Simulation summary

[Mn(C2H7O7P2)(H2O)4]+ (solvent: water) (octahedral, sextet, ligand bound by 2 phosphoryl O, protonated at alcohol O and phosphoryl O ×3; ligand, in any protonation state: 1-hydroxyethane-1,1-diphosphonate) was studied in B3LYP-D4/C-PCM with 12 explicit outer waters (remark: a species often fell apart among outer waters), where its mean bond length from Mn to the ligand's phosphoryl O equals 2.188 Å, its mean bond length from Mn to water equals 2.241 Å, its number of hydrogen bonds donated to the outer waters equals 9 and its number of hydrogen bonds accepted from the outer waters equals 7.